Calculated properties

O_S in free-standing monolayer 2H-MoS<sub>2</sub> under 2% biaxial tensile strain was studied in dielectric-dependent range-separated hybrid r2SCAN, where its stable defect charge q (E<sub>F</sub> = midgap) equals 0.00 e and its unique stable charge state equals 0.00 e.